Tc (space group Fm$\bar{3}$m), Ru$_{Tc}$ defect, sublattice concentration 1/27 by LAK (remark: doubtful: it includes the strain energy of another functional's geometry) => substitutional energy 0.06 eV
HfTiO$_4$ (space group I$\bar{4}$m2), Pd$_{Ti}$ defect, sublattice concentration 1/5 by r2SCAN+D3(BJ) => substitutional energy 9.56 eV
Nb$_3$B$_2$ (space group P4/mbm), Ta$_{Nb}$ defect (6-fold site), sublattice concentration 1/18 by PET-OMAD-S (machine-learned potential) => substitutional energy -0.08 eV
ZnAl6 (space group R-3m), Si substituting for Al (site 1 of 3), 1 in 24 by PET-OMat-S (machine-learned potential) => substitutional energy 0.48 eV